Simulation summary

We ran HSE06 on r2SCAN geometries on an O atom (bonded to 1 In, 1 Ga and 1 Zn; 2.97 Å from the defect) at an O vacancy (charge +2; the missing O was bonded to 2 In, 1 Ga and 1 Zn; nearest metals In at 2.3 Å, Zn at 2.4 Å, In at 2.4 Å, Ga at 2.7 Å and Zn at 3.2 Å) in a-InGaZnO4 (cooling rate 3 K/ps) (remark: such values missed their lab check; a learned potential made the glass) and found that its quadrupole coupling C_Q of ¹⁷O is 5.33 MHz.